Simulation summary

- Rb2MnCl5Br (I4mm, #107), neutral chlorine-on-bromine antisite defect (ClBr), calculated in a cell of 36 atoms: r2SCAN net magnetic moment of the simulation cell (spin only) 12 Bohr magnetons, largest atomic spin magnetic moment 3.107 Bohr magnetons
- MnZn3Te4 (P-42m, #111), tellurium-site bismuth (BiTe), 1 in every 16 substituted: MS1 net magnetic moment of the simulation cell (spin only) 0.931 Bohr magnetons, largest atomic spin magnetic moment 4.309 Bohr magnetons
- ordered Ga0.875Al0.125Te0.5Se0.5 (P3m1, #156), gallium-site lead (PbGa) (site 5 of 7), 1 in every 21 substituted: rVV10 (remark: doubtful) net magnetic moment of the simulation cell (spin only) 0.261 Bohr magnetons, largest atomic spin magnetic moment 0.037 Bohr magnetons
- Na2HgSe2 (I4/mmm, #139), sodium-site lead (PbNa), 1 in every 10 substituted: r2SCAN net magnetic moment of the simulation cell (spin only) 0.999 Bohr magnetons, largest atomic spin magnetic moment 0.175 Bohr magnetons
- Cs2TeI4 (I4/mmm, #139), neutral tellurium monovacancy (VTe), calculated in a cell of 28 atoms: PBEsol (remark: doubtful: the moment doesn't fit the electron count, so bands are partly filled on this k-mesh) net magnetic moment of the simulation cell (spin only) 1.002 Bohr magnetons, largest atomic spin magnetic moment 0.203 Bohr magnetons
- wolframite-type MgWO4 (P2/c), Rh substituting for W, 1 in 8: vdW-DF-cx net magnetic moment of the simulation cell (spin only) 3 Bohr magnetons, largest atomic spin magnetic moment 1.226 Bohr magnetons
- CuCd2GaS4 (Cm, #8), neutral cadmium-on-gallium antisite defect (CdGa), calculated in a cell of 32 atoms: LDA (remark: doubtful) net magnetic moment of the simulation cell (spin only) 0.004 Bohr magnetons, largest atomic spin magnetic moment 0.001 Bohr magnetons
- Sc3In2AlN6 (Amm2, #38), indium-site lead (PbIn) (site 2 of 2), 25% Pb-doped: PBEsol (remark: doubtful) net magnetic moment of the simulation cell (spin only) 0.333 Bohr magnetons, largest atomic spin magnetic moment 0.056 Bohr magnetons
- LiSc2BiO6 (R3, #146), neutral bismuth monovacancy (VBi), calculated in a cell of 40 atoms: r2SCAN net magnetic moment of the simulation cell (spin only) 5 Bohr magnetons, largest atomic spin magnetic moment 0.749 Bohr magnetons
- ilmenite-type nickel titanate, titanium-site silicon (SiTi), 1 in every 8 substituted: PBEsol (remark: not the ground state) net magnetic moment of the simulation cell (spin only) 16 Bohr magnetons, largest atomic spin magnetic moment 1.513 Bohr magnetons
- Cs2Co3S4 (C2/m, #12), cesium-site potassium (KCs), 1 in every 8 substituted: r2SCAN net magnetic moment of the simulation cell (spin only) 35.99 Bohr magnetons, largest atomic spin magnetic moment 2.465 Bohr magnetons
- double perovskite strontium aluminum niobate, strontium-site tantalum (TaSr), 1 in every 8 substituted: LDA net magnetic moment of the simulation cell (spin only) 0.998 Bohr magnetons, largest atomic spin magnetic moment 0.477 Bohr magnetons
- RbCrSnSe4 (Pm, #6), tin-site bismuth (BiSn), 1 in every 4 substituted: LDA net magnetic moment of the simulation cell (spin only) 11 Bohr magnetons, largest atomic spin magnetic moment 3.035 Bohr magnetons
- perovskite CrMn2SbO6, neutral manganese monovacancy (VMn), calculated in a cell of 40 atoms: r2SCAN (remark: not the ground state) net magnetic moment of the simulation cell (spin only) 45 Bohr magnetons, largest atomic spin magnetic moment 4.354 Bohr magnetons
- Sn3GeSi2 (I-4m2, #119), neutral tin monovacancy (VSn) (next to 4 Si), calculated in a cell of 30 atoms: PBEsol (remark: doubtful) net magnetic moment of the simulation cell (spin only) 0.227 Bohr magnetons, largest atomic spin magnetic moment 0.049 Bohr magnetons
- MgCdZnSe3 (P3m1, #156), zinc-site indium (InZn) (site 2 of 2), 1 in every 6 substituted: LDA (remark: doubtful) net magnetic moment of the simulation cell (spin only) 0.013 Bohr magnetons, largest atomic spin magnetic moment 0.002 Bohr magnetons
- wurtzite-derived Mg2PN3, phosphorus-site gallium (GaP), 1 in every 6 substituted: r2SCAN net magnetic moment of the simulation cell (spin only) 2 Bohr magnetons, largest atomic spin magnetic moment 0.358 Bohr magnetons
- Ag2HgO4 (I41/a, #88), silver-site cadmium (CdAg), 1 in every 8 substituted: LDA net magnetic moment of the simulation cell (spin only) 0.995 Bohr magnetons, largest atomic spin magnetic moment 0.201 Bohr magnetons
- LaIn2BiSe4 (P2/m), As substituting for Se (next to 2 Bi, 3 In and 1 La), 1 in 16: LDA (remark: doubtful) net magnetic moment of the simulation cell (spin only) 0.198 Bohr magnetons, largest atomic spin magnetic moment 0.056 Bohr magnetons
- Rb2CoS2 (Ibam, #72), rubidium-site cesium (CsRb), 1 in every 12 substituted: LDA (remark: not the ground state) net magnetic moment of the simulation cell (spin only) 18 Bohr magnetons, largest atomic spin magnetic moment 2.265 Bohr magnetons
- ordered Cs0.5K0.5InI2 (P2/m, #10), neutral iodine monovacancy (VI) (next to 1 Cs, 3 In and 2 K), calculated in a cell of 32 atoms: r²SCAN+rVV10 net magnetic moment of the simulation cell (spin only) 1 Bohr magnetons, largest atomic spin magnetic moment 0.157 Bohr magnetons
- dolomite-type MnB2SnO6, boron-site gallium (GaB), 1 in every 8 substituted: WC net magnetic moment of the simulation cell (spin only) 20 Bohr magnetons, largest atomic spin magnetic moment 4.613 Bohr magnetons
- Rb6Ag3Cr3Se2Cl16 (P1, #1), near configuration: PBEsol net magnetic moment of the simulation cell (spin only) 9 Bohr magnetons, largest atomic spin magnetic moment 2.773 Bohr magnetons, pair binding energy (negative = bound) -1.142 eV
- MgZnSiO4 (C2/m), neutral Si vacancy, 28-atom cell: r2SCAN net magnetic moment of the simulation cell (spin only) 4 Bohr magnetons, largest atomic spin magnetic moment 0.833 Bohr magnetons
- magnesium boron nitride (P4/mmm, #123), boron-site phosphorus (PB), 1 in every 8 substituted: r2SCAN (remark: doubtful) net magnetic moment of the simulation cell (spin only) 2 Bohr magnetons
- Fe6CoPt (Pmmm), Al substituting for Co, 1 in 4: r2SCAN (remark: doubtful) net magnetic moment of the simulation cell (spin only) 75.6 Bohr magnetons
- Mg4AuSn (R-3m), Mn substituting for Mg (10-fold site), 1 in 16: HSE06 (remark: doubtful) net magnetic moment of the simulation cell (spin only) 4.136 Bohr magnetons
- CdSnPAs (P1), neutral P vacancy, 32-atom cell: r²SCAN+D3(BJ) (remark: doubtful: the moment doesn't fit the electron count, so bands are partly filled on this k-mesh) net magnetic moment of the simulation cell (spin only) 0.833 Bohr magnetons, largest atomic spin magnetic moment 0.091 Bohr magnetons
- ScInAl2N4 (Pmm2), Zn substituting for Al (site 1 of 2), 1 in 8: mBJ (remark: doubtful: the moment doesn't fit the electron count, so bands are partly filled on this k-mesh) net magnetic moment of the simulation cell (spin only) 0.630 Bohr magnetons, largest atomic spin magnetic moment 0.112 Bohr magnetons
- Ca4LuB3O10 (Cm, #8), boron-site germanium (GeB) (site 2 of 2), 1 in every 6 substituted: r²SCAN+D3(BJ)-ATM net magnetic moment of the simulation cell (spin only) 1 Bohr magnetons, largest atomic spin magnetic moment 0.124 Bohr magnetons
- CaSnO3 (R-3), Mn substituting for Sn, 1 in 6: PBEsol net magnetic moment of the simulation cell (spin only) 3 Bohr magnetons, largest atomic spin magnetic moment 2.571 Bohr magnetons
- ScAsO3 (R3m, #160), arsenic-site germanium (GeAs), 1 in every 7 substituted: PBEsol net magnetic moment of the simulation cell (spin only) 1 Bohr magnetons